Simulation summary

Hf4ZrS8Te2 [P3m1], Se substituting for S (site 2 of 8), 1 in 24 by SCAN+rVV10 → DOS within ~0.4 eV of E$_F$ 0.216 states/eV per atom
La$_2$Rh$_2$Pd$_4$B [P4/mmm, no. 123] by HISS → DOS within ~0.4 eV of E$_F$ 0.142 states/eV per atom
Au$_2$Zn$_2$Al [P2/c, no. 13] by DFT (PBEsol) → DOS within ~0.4 eV of E$_F$ 0.287 states/eV per atom
Y$_5$Pt$_4$ [C2/m, no. 12] by DFT (PBEsol) → DOS within ~0.4 eV of E$_F$ 0.714 states/eV per atom
Ta2W3S5Se5 [Cm], neutral W interstitial, 30-atom cell by r2SCAN+D3(BJ) → DOS within ~0.4 eV of E$_F$ 0.246 states/eV per atom
Y$_2$TaPd$_9$ [P4/mmm, no. 123], neutral B$_\text{i}$ center, 24-site supercell by DFT (r2SCAN) → DOS within ~0.4 eV of E$_F$ 0.533 states/eV per atom
NbNiB [P-62m, no. 189], Fe$_\text{Ni}$ center, 1-in-9 replacement by vdW-DF2 → DOS within ~0.4 eV of E$_F$ 0.606 states/eV per atom, near-E$_F$ spin polarization 3.18 %, total magnetic moment per cell 1.413 μ_B, largest atomic spin magnetic moment 1.345 μ_B
Ir$_4$Pt$_4$CuNi$_5$ [P-1, no. 2] by HISS → DOS within ~0.4 eV of E$_F$ 0.431 states/eV per atom, near-E$_F$ spin polarization -5.65 %, largest atomic spin magnetic moment 1.391 μ_B
Ba$_3$MgO [Pm-3m, no. 221], neutral v$_\text{O}$ center, 40-site supercell by DFT (r2SCAN) → DOS within ~0.4 eV of E$_F$ 0.956 states/eV per atom
HfTi3N4 [I4/mmm] by MS-B86bl → DOS within ~0.4 eV of E$_F$ 0.420 states/eV per atom
Ta2Zn3Al3 [Pmmm], neutral Zn-on-Al antisite (site 2 of 3), 32-atom cell by r2SCAN+rVV10 → DOS within ~0.4 eV of E$_F$ 0.266 states/eV per atom
Ti$_2$ZnSn [P4/mmm, no. 123] by DFT (PBEsol) → DOS within ~0.4 eV of E$_F$ 0.795 states/eV per atom